Calculated properties

## 15R-SiC [R3m, #160], +1.6% uniaxial strain along [1-100], other dimensions held
OFR2 results
conduction-band effective mass: 0.35 mₑ
lab value: unstrained SiC (15R, R3m): electron mass 1 m_e

## C20H17N3O3 [P1, #1], at 2 GPa
MGGAC results
remark: doubtful
conduction-band effective mass: 4.32 mₑ

## SrAg2S2 [C2/c, #15]
r²SCAN+SOC results
conduction-band effective mass: 0.29 mₑ

## Mg2RuH6 [Fm-3m], +2% uniaxial strain along [111], other dimensions held
DFT (r2SCAN) results
conduction-band effective mass: 0.71 mₑ

## α-KrF2 [I4/mmm], at 1 GPa
DFT-LDA results
conduction-band effective mass: 0.80 mₑ

## NiAs-type MgTe [P6_3/mmc, #194], +1% uniaxial strain along [1-100]
DFT (PBEsol) results
conduction-band effective mass: 0.28 mₑ

## In2Ge2O7 [C2/m, #12], at 9 GPa
mTASK results
conduction-band effective mass: 0.30 mₑ

## MgTiN2 [R-3m, #166]
LDA (VWN) results
remark: doubtful: the gap is so narrow that the bands may be inverted
conduction-band effective mass: 0.41 mₑ

## TiSiO4 [Cmmm, #65]
AM05 results
conduction-band effective mass: 0.80 mₑ

## Cd7BeS6Se2 [P3m1, #156], +2% biaxial strain in the (11-20) plane
DFT (r2SCAN) results
conduction-band effective mass: 0.16 mₑ

## C8H6BrN3O2 [P-1, #2], -2.4% biaxial strain in the (001) plane
r²SCAN+D3(BJ) results
remark: doubtful
conduction-band effective mass: 3.66 mₑ

## Pb5MgSe3S3 [P4/mmm]
hybrid DFT (HSE06) results
conduction-band effective mass: 0.30 mₑ

## KYbBr3 [Pm-3m, #221], +1.5% biaxial strain in the (111) plane
r²SCAN+SOC results
conduction-band effective mass: 0.38 mₑ

## Zn2AlNSe2 [Cmc21]
WC results
conduction-band effective mass: 0.15 mₑ

## C17H22B10 [P-1, #2], at 0.5 GPa
DFT-LDA results
remark: doubtful
conduction-band effective mass: 4.85 mₑ

## Ag3PSe4 [Pmn2_1, #31], +3% biaxial strain in the (001) plane
DFT (r2SCAN) results
conduction-band effective mass: 0.18 mₑ

## O [C2/m, #12], at 6 GPa
PBEsol+D3(BJ) results
conduction-band effective mass: 1.16 mₑ

## polar orthorhombic ZrO2, +4.5% shear strain between [010] and [100]
mBEEF results
remark: doubtful
conduction-band effective mass: 1.97 mₑ

## CsScS2 [P6_3/mmc, #194]
DFT (r2SCAN) results
conduction-band effective mass: 0.58 mₑ

## MnZn3Te2Se2 [Cmm2, #35]
DFT-LDA results
remark: not the ground state
conduction-band effective mass: 0.68 mₑ

## RbInP [C2/m]
DFT-LDA results
remark: doubtful
conduction-band effective mass: 0.20 mₑ

## FrRbK2Cl4 [P2/m]
DFT (r2SCAN) results
conduction-band effective mass: 0.43 mₑ

## Ba2AuSe2Br [R-3m, #166]
vdW-DF results
conduction-band effective mass: 0.52 mₑ

## Cd3GeS3Te [Amm2, #38]
DFT (r2SCAN) results
conduction-band effective mass: 0.36 mₑ

## C2H6Hg2O6Te2 [C2/c, #15], at 6 GPa
HSE06+D3 results
conduction-band effective mass: 0.66 mₑ

## Rh4Sb4SeS3 [R3, #146], -1.5% biaxial strain in the (0001) plane
DFT (PBEsol) results
conduction-band effective mass: 1.88 mₑ

## Na3TeF [Pm-3m, #221], +1.5% biaxial strain in the (001) plane
DFT (PBEsol) results
conduction-band effective mass: 0.23 mₑ

## CuAlS2 [R-3m, #166]
PBEsol+U results
conduction-band effective mass: 0.40 mₑ
lab value: CuAlS2 (I-42d): electron mass 0.12 m_e (single crystal, exciton reflectivity analysis)

## ZnSnAsP [I2_12_12_1, #24], +1.2% uniaxial strain along [100]
hybrid DFT (HSE06) results
conduction-band effective mass: 0.07 mₑ

## β-Ge3N4 [P6_3/m, #176]
PBEsol+D3(BJ) results
conduction-band effective mass: 0.26 mₑ

## Pb2Cd2SSe3 [P3m1, #156]
DFT (PBEsol) results
conduction-band effective mass: 0.35 mₑ

## VSnO4 [Pmc2_1, #26]
DFT (r2SCAN) results
conduction-band effective mass: 2.58 mₑ